DFT results

With rev-vdW-DF2, we obtain for the step ZnF(ad) + H(ad) → HF(ad) + Zn(ad) on the Mo (110) facet (remark: this method puts whole depositions too far uphill) a reaction energy (each species adsorbed separately) of 1.36 eV.
Calculations on the reaction RuH(PF3)3* → Ru(PF3)3* + H* on Ru(0001) with RPBE//rev-vdW-DF2 (remark: this method puts whole depositions too far uphill) yield a reaction energy (each species adsorbed separately) of -0.12 eV.